Th2PO2I [P4mm]
functional: PBEsol
lowest q = 0 optical phonon frequency ν_opt (minus sign if imaginary): 65.23 cm⁻¹

LiNi2FeO4 [P-421m]
functional: PBE+U
largest local spin magnetic moment μ_spin: 2.980 Bohr magnetons